compound & space group & theory & result \\
\hline
La4AuGe3 & Pmm2 & r2SCAN & mean Bader charge (La) 1.36 e; mean Bader charge (Au) -1.50 e; mean Bader charge (Ge) -1.32 e \\
MgTi2Pt2CuZn2 & P-4m2 & r2SCAN & mean Bader charge (Mg) 1.55 e; mean Bader charge (Ti) 1.40 e; mean Bader charge (Pt) -2.07 e; mean Bader charge (Cu) -0.26 e; mean Bader charge (Zn) 0.02 e \\
CuAl$_{5}$Po$_{8}$ & C2 & r2SCAN+rVV10 & mean Bader charge (Cu) 0.12 e; mean Bader charge (Al) 1.72 e; mean Bader charge (Po) -1.09 e \\
CaYSi3 & Cmcm & r2SCAN & mean Bader charge (Ca) 1.29 e; mean Bader charge (Y) 1.61 e; mean Bader charge (Si) -0.97 e \\
Li2AgNiCl6 & P1 & r2SCAN+U & mean Bader charge (Li) 0.91 e; mean Bader charge (Ag) 0.85 e; mean Bader charge (Ni) 1.18 e; mean Bader charge (Cl) -0.64 e \\
Ba$_{2}$SrPd & Immm & r2SCAN+rVV10 & mean Bader charge (Ba) 0.77 e; mean Bader charge (Sr) 0.45 e; mean Bader charge (Pd) -1.99 e \\
Zn$_{9}$GaAl$_{2}$ & P4/mmm & r2SCAN & mean Bader charge (Zn) -0.15 e; mean Bader charge (Ga) -0.12 e; mean Bader charge (Al) 0.73 e \\
La$_{2}$Co$_{2}$Ga & Immm & r2SCAN & mean Bader charge (La) 1.15 e; mean Bader charge (Co) -0.86 e; mean Bader charge (Ga) -0.57 e \\
LaRhO$_{3}$ & Imma & r2SCAN & mean Bader charge (La) 2.15 e; mean Bader charge (Rh) 1.34 e; mean Bader charge (O) -1.16 e \\
NdRhSn & P-62m & r2SCAN & mean Bader charge (Nd) 1.47 e; mean Bader charge (Rh) -1.28 e; mean Bader charge (Sn) -0.19 e \\
Mn$_{3}$Ni & P4/mmm & r2SCAN & mean Bader charge (Mn) 0.23 e; mean Bader charge (Ni) -0.68 e \\
Cu$_{5}$Ga & R32 & r2SCAN & mean Bader charge (Cu) -0.05 e; mean Bader charge (Ga) 0.25 e \\
Ba$_{6}$Y$_{2}$Fe$_{4}$O$_{15}$ & P2/c & r2SCAN+U & mean Bader charge (Ba) 1.57 e; mean Bader charge (Y) 2.20 e; mean Bader charge (Fe) 1.73 e; mean Bader charge (O) -1.38 e \\
TiGeSi & Cmcm & r2SCAN & mean Bader charge (Ti) 1.28 e; mean Bader charge (Ge) -0.77 e; mean Bader charge (Si) -0.51 e \\
ZrTiAsP & P-6m2 & r2SCAN & mean Bader charge (Zr) 1.67 e; mean Bader charge (Ti) 1.49 e; mean Bader charge (As) -1.39 e; mean Bader charge (P) -1.77 e \\
PtCu$_{2}$Ga$_{2}$ & C2/m & r2SCAN & mean Bader charge (Pt) -1.00 e; mean Bader charge (Cu) 0.04 e; mean Bader charge (Ga) 0.46 e \\
LiTl$_{3}$Sb$_{2}$Se$_{6}$ & C2/m & r2SCAN+rVV10 & mean Bader charge (Li) 0.90 e; mean Bader charge (Tl) 0.57 e; mean Bader charge (Sb) 1.05 e; mean Bader charge (Se) -0.79 e \\
FeIr$_{2}$ & P$\bar{3}$m1 & r2SCAN & mean Bader charge (Fe) 0.62 e; mean Bader charge (Ir) -0.31 e \\
YIn$_{5}$I$_{8}$ & C2 & r2SCAN+rVV10 & mean Bader charge (Y) 1.97 e; mean Bader charge (In) 0.64 e; mean Bader charge (I) -0.65 e \\
SrCa5Mn4Ga2O16 & Pm & r2SCAN+U & mean Bader charge (Sr) 1.61 e; mean Bader charge (Ca) 1.59 e; mean Bader charge (Mn) 1.90 e; mean Bader charge (Ga) 1.88 e; mean Bader charge (O) -1.31 e \\
Ca$_{2}$IrIn$_{8}$ & P4/mmm & r2SCAN & mean Bader charge (Ca) 1.29 e; mean Bader charge (Ir) -1.38 e; mean Bader charge (In) -0.15 e \\
GaSiSe & R$\bar{3}$m & r2SCAN+rVV10 & mean Bader charge (Ga) 0.77 e; mean Bader charge (Si) -0.03 e; mean Bader charge (Se) -0.74 e \\
Ce$_{2}$Ir$_{3}$Ge$_{5}$ & Ibam & r2SCAN & mean Bader charge (Ce) 1.58 e; mean Bader charge (Ir) -1.14 e; mean Bader charge (Ge) 0.05 e \\
Sc$_{12}$C$_{5}$N & C2/m & r2SCAN & mean Bader charge (Sc) 1.22 e; mean Bader charge (C) -2.36 e; mean Bader charge (N) -2.01 e \\
Au7Zn5 & C2/m & r2SCAN & mean Bader charge (Au) -0.42 e; mean Bader charge (Zn) 0.59 e \\
Sc3FeAg & P21/m & r2SCAN & mean Bader charge (Sc) 1.30 e; mean Bader charge (Fe) -1.73 e; mean Bader charge (Ag) -2.16 e \\
Mg$_{5}$AlSn$_{4}$ & P4/mmm & r2SCAN & mean Bader charge (Mg) 1.47 e; mean Bader charge (Al) -1.67 e; mean Bader charge (Sn) -1.42 e \\
HTeSe$_{2}$ & C2/m & r2SCAN+rVV10 & mean Bader charge (H) -0.05 e; mean Bader charge (Te) 0.60 e; mean Bader charge (Se) -0.27 e \\
Cs$_{2}$NpS$_{2}$Cl$_{2}$ & I4/mmm & r2SCAN+rVV10 & mean Bader charge (Cs) 0.84 e; mean Bader charge (Np) 2.10 e; mean Bader charge (S) -1.12 e; mean Bader charge (Cl) -0.77 e \\
Ta2Co3Ir3 & Pmmm & r2SCAN & mean Bader charge (Ta) 1.56 e; mean Bader charge (Co) -0.04 e; mean Bader charge (Ir) -1.00 e \\
Sr$_{2}$Cu$_{4}$AlSi$_{3}$ & P$\bar{4}$m2 & r2SCAN & mean Bader charge (Sr) 1.34 e; mean Bader charge (Cu) -0.64 e; mean Bader charge (Al) 1.28 e; mean Bader charge (Si) -0.46 e \\
La7MgNi2 & P4/mbm & r2SCAN & mean Bader charge (La) 0.59 e; mean Bader charge (Mg) -0.87 e; mean Bader charge (Ni) -1.62 e \\